Q: What does DFT (PBEsol) give for Au1 F1 Rb2 (R-3m)?
A: The electron effective mass is 0.43 m_e.

Task: estimate the DFT (PBEsol) result for Na1 Se1 Te1 Y1 (R3m).
Answer: electron effective mass 0.46 m_e

Q: What does TASK give for KCaP (P4/nmm)?
A: The electron effective mass is 1.01 m_e.

Task: estimate the MGGAC result for C7 Pb1 Si6 (I-4m2).
Answer: electron effective mass 0.34 m_e

Q: What does DFT (r2SCAN) give for ordered BaSe0.8Te0.2 (Immm) (remark: doubtful)?
A: The electron effective mass is 0.42 m_e.

Task: estimate the DFT (r2SCAN) result for Bi2 La1 Li2 Na1 (P-3m1).
Answer: electron effective mass 0.43 m_e

Task: estimate the DFT-LDA result for Ba1 I1 In1 O6 (P312).
Answer: electron effective mass 0.49 m_e

Q: What does r²SCAN+rVV10 give for In2 La1 Sb1 Te6 (Pm)?
A: The electron effective mass is 0.29 m_e.

Task: estimate the DFT-LDA result for Bi2 F1 Ga1 O4 (C2/m).
Answer: electron effective mass 0.42 m_e

Q: What does hybrid DFT (HSE06) give for Ag1 H6 In1 Ru1 (P312)?
A: The electron effective mass is 0.58 m_e.

Task: estimate the SG4 result for As2 Ge1 O5 (Cmc21).
Answer: electron effective mass 0.77 m_e

Task: estimate the HISS result for Ca1 Sr1 Te3 Zn1 (Cmcm).
Answer: electron effective mass 0.33 m_e